Formula & Case & Theory & Remark & Result \\
\hline
bare Ru(0001) & reaction SiH(NMe2)3 → Si(NMe2)3* + H* (SiH(NMe2)3 = tris(dimethylamino)silane) at a full inhibitor layer of butanethiol (bound by BuSH → C4H9S* + ½ H2; 5.7 per nm²), 1.57 nm² cell & optB88-vdW//r2SCAN+rVV10 & not checked against measurements; from a constrained structure, not a true saddle; the inhibitors move aside, over an unknown barrier & transition-state energy referenced to the reactants at infinite separation 5.38 eV; Ea from the adsorbed state 6.10 eV \\
a-HfO2 (6.7 OH/nm²) & reaction O-H* + ZrCl4 → O-ZrCl3* + HCl at a full inhibitor layer of aniline (bound by aniline + OH* → C6H6N* + H2O; 4.2 per nm²), 1.19 nm² surface unit cell & ωB97M-V//r2SCAN+rVV10 & not checked against measurements; one patch of a glass that a learned potential made & transition-state energy referenced to the reactants at infinite separation 0.26 eV; Ea from the adsorbed state 0.98 eV; transition-state energy difference between the inhibited and uninhibited surfaces (inhibited − uninhibited, each at its best site) 1.92 eV; reaction energy before product desorption, relative to the separated reactants -1.03 eV; reaction energy including product desorption, relative to the separated reactants -0.76 eV \\
clean W(110) & reaction C9H13O3Si* + H2O → SiPh(OMe)3 + OH* at a full inhibitor layer of trimethoxy(phenyl)silane (bound by SiPh(OMe)3 → SiC9H13O3* + ½ H2; 1.3 per nm²), 1.48 nm² surface unit cell & optB88-vdW//r2SCAN+rVV10 & r2SCAN+rVV10 missed its lab check on layers' densities and losses; a higher saddle may lie on the way; crowded by its periodic images; some of the layer's molecules broke further as it was packed & transition-state energy referenced to the reactants at infinite separation 0.06 eV \\
pristine TiN(100) & reaction MoO2Cl2 → MoO2Cl* + Cl* at a full inhibitor layer of 1,3-diisopropylimidazol-2-ylidene (bound by IiPr → C9H15N2* + ½ H2; 1.7 per nm²), 1.78 nm² surface unit cell & r2SCAN+rVV10 & not checked against measurements; from a constrained structure, not a true saddle; its electronic state is in doubt & transition-state energy referenced to the reactants at infinite separation -3.45 eV; Ea from the adsorbed state 0.55 eV; transition-state energy difference between the inhibited and uninhibited surfaces (inhibited − uninhibited, each at its best site) 0.50 eV \\
clean Cu(111) & reaction Ru(EtCp)2 → C14H17Ru* + H* (by C-H scission; Ru(EtCp)2 = bis(ethylcyclopentadienyl)ruthenium) at a full inhibitor layer of 1,2,4-triazole (bound by triazole → C2H2N3* + ½ H2; 5.4 per nm²), less one molecule per cell,, 1.48 nm² surface unit cell & r2SCAN+rVV10 & not checked against measurements; an unconfirmed saddle; the inhibitors move aside, over an unknown barrier & transition-state energy referenced to the reactants at infinite separation 1.33 eV; Ea from the adsorbed state 2.09 eV; transition-state energy difference between the inhibited and uninhibited surfaces (inhibited − uninhibited, each at its best site) 1.37 eV \\